DFT results

formula	system	functional	remark	result
gaseous GeCl3(SMe)	name: trichloro(methanethiolato)germane	ωB97M-V without VV10//ωB97X-D3(BJ)	-	net dipole moment 2.38 D
anion dissociation (SnH2Cl2⁻ → SnHCl2⁻ + H, gas phase)	-	ωB97M-V//ωB97X-D3(BJ)	not checked against measurements	dissociation energy (T = 0 K) 1.18 eV
Sc-doped, O-deficient Pca2_1 ZrO2 with Sc on 6.25% of cation sites and O vacancies on 1.56% (charge-compensating) plus 1.56% (uncompensated) of the O sites	mechanically free, single Zr30Sc2O62 SQS, monodomain, long axis as 1, polarization as 3, sign of P taken from the fluorite reference	DFT-PBEsol	not checked against measurements	piezoelectric coefficient e33 -1.52 C m⁻²; piezoelectric coefficient e31 -1.13 C m⁻²; piezoelectric coefficient e32 -1.53 C m⁻²; piezoelectric coefficient e15 -0.17 C m⁻²; piezoelectric coefficient e24 0.80 C m⁻²
β-Si3N4(0001) with 6.0 OH and 6.0 NH per nm²	reaction O-H* + RuCpEt(CO)2 → O-RuEt(CO)2* + CpH (RuCpEt(CO)2 = dicarbonyl(cyclopentadienyl)(ethyl)ruthenium), 1.50 nm² cell	ωB97M-V//r²SCAN+rVV10	r2SCAN+rVV10 missed its lab check on barriers; the slab has a lower form	surface reaction barrier starting from the adsorbed state 1.95 eV; transition-state energy referenced to the reactants at infinite separation 1.20 eV
Si32C16O48H32 supercell representing OSG (SiCOH) with one CH2 bridge per three oxygen bridges	one H2O molecule, most stable site in a single supercell, center 2.26 Å from the nearest unperturbed host atom, shortest guest–host distance d(H–O) = 1.95 Å	rev-vdW-DF2 on r²SCAN+rVV10 geometries	not checked against measurements; the glass is a bond-switching model	dissolution energy (referenced to the free gas, negative if favorable) -0.52 eV
clean W(100)	one impact of a neutral 8 eV He atom, incident along the normal, on a line that passes 1.63 Å from W at the top and 1.06 Å from W 1.5 Å below the top, slab at 0 K, at the moment of the greatest force on the projectile	RPBE on r²SCAN geometries	not checked against measurements; one trajectory, not a mean	P.E. w.r.t. the resting slab and a non-interacting projectile 7.25 eV
elementary step H2* → 2H* on Ir(111) with an I precoverage of 6.8 × 10¹⁴ atoms/cm²	in-plane cell area 1.03 nm²	harmonic transition-state theory on RPBE//rev-vdW-DF2	an adsorbed state may be short-lived; getting through the layer probably has a higher barrier; no saddle was found on the path	log10 of the forward rate constant in s⁻¹ at 200 °C 5.8; log10 of the forward rate constant in s⁻¹ at 300 °C 6.7; log10 of the forward rate constant in s⁻¹ at 400 °C 7.3
amorphous In-Ga-Zn oxide (In:Ga:Zn = 1:3:6)	Zn atom (bonded to 5 O; 3.28 Å from the defect) at an O vacancy holding one H (charge -1; as H on metal; the missing O was bonded to 1 Ga and 3 Zn; nearest metals Ga at 1.8 Å, Zn at 1.9 Å, Zn at 2.2 Å, Zn at 2.6 Å and Zn at 3.3 Å)	DFT-r2SCAN	not checked against measurements; a learned potential made the glass; metals trap two of the electrons, and in HSE06 such forms are almost never as stable as charge +1; without the cell's charged background, about 0.2 eV higher per unit of positive charge; with the core hole its sign may differ	initial-state chemical shift of the Zn 1s binding energy from its mean in the defect-free film 0.02 eV; Zn 1s BE shift (initial state only, same atom, defective minus pristine) 0.10 eV